DFT results

According to PBEsol+D3(BJ), titanium monoselenide [P63/mmc, hexagonal] (uniaxial strain ∥ [0001]: +1%) has an average DOS within approximately ±0.2 eV of the Fermi level of 0.475 states/eV per atom, an average band velocity magnitude at E_F of 2.566 10⁵ m/s, an energy relative to the unstrained structure of 1.117 meV atom⁻¹ and an axial stress under uniaxial loading (tensile positive) of 2.269 GPa. According to r²SCAN, BaGaAlSe4 (barium gallium aluminum selenide) [P4/nbm, tetragonal] ((001) plane strained biaxially by -0.75%) has a lowest zone-center optical phonon frequency (negative if imaginary) of 34.30 cm^-1.